Simulation summary

an O vacancy in amorphous InGaZnO4 of low density (4.75 g/cm³) / HSE06 (remark: a learned potential made the glass; not checked against measurements; the RPA puts such levels lower in energy) / SD of the (+2/0) CTL over sites: 0.44 eV / σ of ε(+2/0) over sites, after any downhill hop at each charge: 0.31 eV / σ[ε(+2/0)] over sites, both charges kept on one site: 0.39 eV
an O vacancy holding one H in amorphous In-Zn oxide (In:Zn = 1:5) / HSE06 (remark: a learned potential made the glass; not checked against measurements; the RPA puts such levels lower in energy; leaves out sites that trap nothing; some of its traps are shallow in r2SCAN, and may ionise in a larger cell) / SD of the (+1/-1) CTL over sites: 0.34 eV / σ of ε(+1/-1) over sites, after any downhill hop at each charge: 0.34 eV
hydrogen interstitial in a-In$_{2}$O$_{3}$ / HSE06 (relaxed in HSE06) (remark: a learned potential made the glass; not checked against measurements; the RPA puts such levels lower in energy; some of its traps are shallow in r2SCAN, and may ionise in a larger cell) / SD of the (+1/-1) CTL over sites: 0.28 eV / σ of ε(+1/-1) over sites, after any downhill hop at each charge: 0.27 eV
a-In-Ga-Zn-O (In:Ga:Zn = 4:1:1) containing an H_i defect / DD-PBE0 (remark: a learned potential made the glass; not checked against measurements) / standard deviation across defect sites of the +1/-1 thermodynamic transition level (non-hydride configurations excluded at charge -1): 0.14 eV
interstitial H in amorphous In-Ga-Zn oxide (In:Ga:Zn = 10:1:1) / HSE06 (relaxed in HSE06) (remark: a learned potential made the glass; not checked against measurements; the RPA puts such levels lower in energy; some of its traps are shallow in r2SCAN, and may ionise in a larger cell) / σ of ε(+1/-1) over sites, after any downhill hop at each charge: 0.25 eV
N on O's site in amorphous In-Zn oxide (In:Zn = 1:2) / r2SCAN (remark: a learned potential made the glass; not checked against measurements, and a related check on crystals missed) / SD of the (+1/-1) CTL over sites: 0.19 eV / standard deviation over sites of the (+1/-1) transition level above the valence band maximum: 0.23 eV
O vacancy in amorphous Ga–Zn–O with a cation ratio Ga:Zn of 1:5 / DD-PBE0 (remark: a learned potential made the glass; not checked against measurements) / SD of the (+2/0) CTL over sites: 0.34 eV / σ of ε(+2/0) over sites, after any downhill hop at each charge: 0.28 eV / σ[ε(+2/0)] over sites, both charges kept on one site: 0.32 eV
V_O-2H complex in a-GaZnO with Ga:Zn = 1:2 / DD-PBE0 (remark: a learned potential made the glass; not checked against measurements) / SD of the (+2/0) CTL over sites: 0.33 eV / σ of ε(+2/0) over sites, after any downhill hop at each charge: 0.31 eV
a-In-Ga-Zn-O (In:Ga:Zn = 3:2:1) containing an O_i defect / HISS (remark: a learned potential made the glass; not checked against measurements, and a related check on crystals missed) / SD of the (0/-2) CTL over sites: 0.16 eV / standard deviation over sites of the (0/-2) transition level above the valence band maximum: 0.17 eV
amorphous indium gallium oxide (1:1 In:Ga) with one O replaced by N / r2SCAN (remark: a learned potential made the glass; not checked against measurements, and a related check on crystals missed) / SD of the (+1/-1) CTL over sites: 0.34 eV / standard deviation over sites of the (+1/-1) transition level above the valence band maximum: 0.35 eV
V_O-2H complex in a-InGaZnO with In:Ga:Zn = 3:1:1 / DD-PBE0 (remark: a learned potential made the glass; not checked against measurements) / SD of the (+2/0) CTL over sites: 0.28 eV / σ of ε(+2/0) over sites, after any downhill hop at each charge: 0.36 eV
interstitial H in amorphous In-Ga-Zn oxide (In:Ga:Zn = 1:4:1) / HISS (remark: a learned potential made the glass; not checked against measurements; some of its traps are shallow in r2SCAN, and may ionise in a larger cell) / SD of the (+1/-1) CTL over sites: 0.20 eV / σ of ε(+1/-1) over sites, after any downhill hop at each charge: 0.19 eV
Cl on O's site in amorphous In-Ga-Zn oxide (In:Ga:Zn = 2:1:1) / HISS (remark: a learned potential made the glass; not checked against measurements; some of its traps are shallow in r2SCAN, and may ionise in a larger cell) / SD of the (+1/-1) CTL over sites: 0.38 eV
an O vacancy in amorphous In-Ga-Zn oxide (In:Ga:Zn = 5:1:3) / DD-PBE0 (remark: a learned potential made the glass; not checked against measurements; leaves out sites that trap nothing; some of its traps are shallow in r2SCAN, and may ionise in a larger cell) / SD of the (+2/0) CTL over sites: 0.22 eV / σ of ε(+2/0) over sites, after any downhill hop at each charge: 0.25 eV / σ[ε(+2/0)] over sites, both charges kept on one site: 0.23 eV
single hydrogen atom at an oxygen vacancy site in amorphous In-Ga-Zn oxide, cation ratio In:Ga:Zn = 2:3:1 / HISS (remark: a learned potential made the glass; not checked against measurements; some of its traps are shallow in r2SCAN, and may ionise in a larger cell) / SD of the (+1/-1) CTL over sites: 0.27 eV / σ of ε(+1/-1) over sites, after any downhill hop at each charge: 0.24 eV
interstitial O in amorphous Ga2O3 / HISS (remark: a learned potential made the glass; not checked against measurements, and a related check on crystals missed) / SD of the (0/-2) CTL over sites: 0.23 eV / standard deviation over sites of the (0/-2) transition level above the valence band maximum: 0.28 eV